* InGa₂Al₃P₆ (space group #25): DFT-PBEsol effective mass of electrons 0.34 m0
* trigonal silver dicyanamide: DFT-PBEsol orientationally averaged electronic relative permittivity εr,∞ 4.025, zero-frequency electronic refractive index (directional average) 2.006, refractive index difference ne − no 0.733
* InO (space group I4/mmm), at 8 GPa: DFT-PBEsol theoretical minimum vertical band gap 1.139 eV
* Ga₂Al₂BAs₅ (space group #160): DFT-HSE06 theoretical minimum vertical band gap 0.782 eV
* LaGaSe₂ (space group #6): HISS theoretical minimum vertical band gap 1.770 eV
* Y₂Cl₂IBr₃ (space group #1): r2SCAN+D3(BJ) formation energy per atom -2.39 eV per atom
* K2GaH5 (space group P4/mmm): PET-MAD-S 1.6+D3(BJ) (machine-learned potential) formation energy per atom -0.16 eV per atom
* InAl5PAs5 (space group Pmm2), at 4 GPa: DD-r2SCANH theoretical minimum vertical band gap 2.169 eV